Computed values

r²SCAN run on spinel CuAl5S8 finished: magnetic moment = 0.00 μ_B/atom
HSE run on arsenopyrite-type RuSbS finished: magnetic moment = 0.00 μ_B/atom
r²SCAN run on HgP2 (space group P4_32_12) finished: magnetic moment = 0.00 μ_B/atom
r²SCAN run on Ti7PtAl24 (space group P4/mmm) finished: magnetic moment = 0.00 μ_B/atom
r2SCAN+rVV10 run on Y4CI5 (space group C2/m) finished: magnetic moment = 0.00 μ_B/atom
r²SCAN run on NiRu3P2 (space group Pmc21) finished: magnetic moment = 0.00 μ_B/atom
r²SCAN run on Na2GdCl5 (space group Pnma) (remark: the magnetic order is undecided) finished: magnetic moment = 0.88 μ_B/atom
r2SCAN+rVV10 run on RbCdCl3 (space group Pnma) finished: magnetic moment = 0.00 μ_B/atom
r2SCAN+U run on LiCrTiO4 (space group P4_322) finished: magnetic moment = 0.00 μ_B/atom
r2SCAN+rVV10 run on FeCuAl (space group P4/nmm) finished: magnetic moment = 0.76 μ_B/atom
r2SCAN+rVV10 run on HgGa4Sb4Te (space group I-4) finished: magnetic moment = 0.00 μ_B/atom
r²SCAN run on ReGe53 (space group F-43m) finished: magnetic moment = 0.02 μ_B/atom
r2SCAN+rVV10 run on Na2AuSb (space group Cmcm) finished: magnetic moment = 0.00 μ_B/atom
r2SCAN0 run on Ca23MnHf4O32 (space group Cmmm) (remark: the magnetic order is undecided) finished: magnetic moment = 0.08 μ_B/atom
r²SCAN run on marcasite-type RuSb2 finished: magnetic moment = 0.00 μ_B/atom
r2SCAN+rVV10 run on Al2SnI8 (space group C2/m) finished: magnetic moment = 0.00 μ_B/atom